Calculations on CH3CH(CH3)CH2C(CH3)CH3* → CH3CH(CH3)CHC(CH3)CH3* + H* on Ru(10-11) with r2SCAN+rVV10//rev-vdW-DF2 (remark: not checked against measurements) yield a ΔE_rxn (species adsorbed separately) of -0.79 eV.
With optB88-vdW//rev-vdW-DF2, we obtain for SiHCl* → SiH* + Cl* on Co(0001) (remark: not checked against measurements) a ΔE_rxn (species adsorbed separately) of -0.52 eV.
Calculations on the cleavage of HCl* to Cl* + H* on Mo(110) with a preadsorbed O adlayer of areal density 10.7 nm⁻² (surface cell area 1.12 nm²) with r2SCAN+rVV10//rev-vdW-DF2 (remark: not checked against measurements; an adsorbed state may be short-lived; the layer rearranges into a lower form than its reference; the layer has a lower arrangement that the search missed) yield a ΔE_rxn (species adsorbed separately) of -1.84 eV.
Calculations on the reaction HfCl4 → HfCl3* + Cl* at a full inhibitor layer of (dimethylamino)trimethylsilane (bound by SiMe3(NMe2) → SiC3H9* + C2H6N*; 0.8 per nm²) on HfO2 (amorphous, bare surface) (1.19 nm² supercell) with r2SCAN+rVV10 (remark: not checked against measurements; one patch of a glass that a learned potential made) yield a final-state energy with products adsorbed, relative to reactants at infinite separation of -3.37 eV.
With rev-vdW-DF2//r2SCAN+rVV10, we obtain for the reaction [C4H12NSi]* + Mo(cht)(CO)3 → [C4H12NSi]Mo(cht)(CO)2* + CO (Mo(cht)(CO)3 = tricarbonyl(cycloheptatriene)molybdenum) at a full inhibitor layer of bis(dimethylamino)dimethylsilane (bound by SiMe2(NMe2)2 + H* → SiC4H12N* + C2H7N; 2.1 per nm²), less one molecule per cell, on amorphous SiO2 surface with an OH density of 4.1 nm⁻² (1.45 nm² supercell) (remark: not checked against measurements; one patch of a glass that a learned potential made; the reference layer relaxed to a lower form; the slab has a lower form) a final-state energy with products adsorbed, relative to reactants at infinite separation of 0.80 eV and a reaction energy to the fully separated products, referenced to the separated reactants of 0.98 eV.
Calculations on the reaction N-H* + MoCp2H2 → N-MoH(C5H5)2* + H2 (MoCp2H2 = bis(cyclopentadienyl)dihydridomolybdenum) on amorphous Si3N4, surface groups: 4.3 NH2/nm² + 4.3 NH/nm² (1.16 nm² supercell) with HSE06-D3(BJ)//r2SCAN+rVV10 (remark: not checked against measurements; its edge-sharing tetrahedra may be unusually reactive; one patch of a glass that a learned potential made; the slab has a lower form) yield a final-state energy with products adsorbed, relative to reactants at infinite separation of -0.02 eV, a reaction energy to the fully separated products, referenced to the separated reactants of 0.12 eV, an overall reaction energy, separated reactants to separated products (annealed surface) of -0.06 eV and a ΔE_des (gaseous product) of 0.14 eV.
With rev-vdW-DF2, we obtain for the dissociation of adsorbed CHCHCHCC into adsorbed CCHCHCC and H on Mo/N-terminated β-Mo2N(001) (remark: not checked against measurements) a ΔE_rxn (species adsorbed separately) of 0.24 eV.
Calculations on the reaction CH2NH* → CHNH* + H* on Cu(111) with optB88-vdW//rev-vdW-DF2 (remark: not checked against measurements) yield a ΔE_rxn (species adsorbed separately) of 0.56 eV.